First-principles data

| compound | symmetry | system | functional | remark | result |
|---|---|---|---|---|---|
| Al3Sc | Pm-3m | Ag randomly substituted for Al, 16% of Al sites, equivalent to 12.0 per 100 total lattice sites | r2SCAN on PBEsol geometries | - | rough share of the projected density of states at the Fermi level (on Sc) 65 %; rough share of the projected density of states at the Fermi level (on Al) 22 %; rough share of the projected density of states at the Fermi level (on Ag) 14 % |
| Zr4Al3 | P6/mmm | randomly distributed Al vacancies, 14% of Al sites, equivalent to 6.2 per 100 total lattice sites | r2SCAN on PBEsol geometries | - | rough share of the projected density of states at the Fermi level (on Zr) 96 %; rough share of the projected density of states at the Fermi level (on Al) 4 % |
| amorphous Ru35Ti65 | - | melt-quenched | r2SCAN on PBEsol geometries | one sample is partly crystalline; a learned potential made the glass | rough share of the projected density of states at the Fermi level (on Ru) 28 %; rough share of the projected density of states at the Fermi level (on Ti) 72 % |
| TaC | Fm-3m | F randomly substituted for C, 24% of C sites, equivalent to 12.0 per 100 total lattice sites | r2SCAN on PBEsol geometries | the lattice partly rebuilt itself on relaxing | rough share of the projected density of states at the Fermi level (on Ta) 90 %; rough share of the projected density of states at the Fermi level (on C) 8 %; rough share of the projected density of states at the Fermi level (on F) 2 % |